PET-OMAD-S (machine-learned potential) gives In₃Ga₂AlP₆ (indium gallium aluminum phosphide) (No. 21) a lowest zone-center optical phonon frequency (negative if imaginary) of 67.90 cm-1, an average lattice thermal conductivity at 300 K of 30.51 W/(m·K) and an isotopically pure lattice thermal conductivity κ_pure at 300 K, averaged over x, y and z of 30.90 W/(m·K).
r²SCAN predicts that Hf₂RuCu intermetallic (No. 225) has a DOS near E_F (about ±0.2 eV) of 0.680 states/eV per atom and a Fermi-surface average of v_F of 3.783 10⁵ m/s.